| formula | system | method | remark | equilibrium charge state with E_F = E_VBM of Si₀.₇₅Ge₀.₂₅ [e] | q(E_F = E_CBM), Si₀.₇₅Ge₀.₂₅ [e] |
|---|---|---|---|---|---|
| interstitial H near the interface of SiO2 on relaxed Si0.75Ge0.25(001) | 8.6 Å into the Si0.75Ge0.25 from interface 1, bonded to 2 Si at charge +1, bonded to 1 Si at charge -1 | HISS | one site in one model; shallow levels aren't counted; its depth differs with its charge | 1 | -1 |